Q: What does vdW-DF2 give for tetragonal ordered Cs0.5Na0.5ZnP (space group P4mm)?
A: The ΔE_f is -0.5 eV/atom.

Task: estimate the DFT-PBEsol result for tetragonal InRuNi2C (space group P4/mmm).
Answer: DOS near E_F (about ±0.2 eV) 0.504 states/eV per atom, G_Hill 92.84 GPa, Hill-averaged Young's modulus 245.5 GPa, C11 340.9 GPa, C12 187.3 GPa and C13 131.4 GPa

Q: What does v2-sregTM give for trigonal Co3AgAl4 (space group P3m1) (at the lattice parameters of Co3CuAl4)?
A: The magnetic moment per atom is 0.5 μ_B/atom.

Task: estimate the DFT-r2SCAN result for orthorhombic NbZrW2C4 (space group Imma) (Imma ordered phase, 62% dissimilar pairs).
Answer: atomic volume 11 Å^3/atom

Q: What does LAK give for tetragonal HfSnSi2O8 (space group I-4m2)?
A: The ΔE_f is -3.0 eV/atom.

Q: What does DFT-PBEsol give for orthorhombic ordered Cs2PdTe1.5Se0.5 (space group Cmc2_1) (Cm ordered phase, 50% dissimilar pairs)?
A: The static dielectric constant ε_0 is 11.

Q: What does DFT-PBEsol give for orthorhombic ordered HgSnS0.5Te1.5 (space group Pmmm)?
A: The DOS near E_F (about ±0.2 eV) is 0.353 states/eV per atom.

Experiment gives Ni3Si (Pm-3m) a formation enthalpy of -149 kJ/mol (298 K).
Q: What does DFT-PBEsol give for β1-Ni3Si?
A: The ΔE_f is -0.5 eV/atom.